Computed values

According to SevenNet-0 (machine-learned potential), a sheet of vanadium chromium chloride VCrCl6 (remark: doubtful: the cell and its end members may not have kept one structure) has an energy of mixing from CrCl3 and VCl3 as such sheets of 5.389 meV/atom.